Compound, Case, Functional, Remark, Mean harmonic wavenumber weighted by IR intensity [1/cm]
low-cristobalite SiO₂(101) (single-silanol coverage: 4.9 nm⁻²), "band of the Si-O stretch of OH bonded to Si (mixed with the bend of OH bonded to Si; motion of the slab's own bonds; 6 modes per cell) at the reacting site before the step O-H* + SiMe3(NEt2) → O-SiMe2(NEt2)* + CH4, 1.6 nm² per periodic cell", rev-vdW-DF2, such values missed their lab check in r2SCAN+rVV10, 895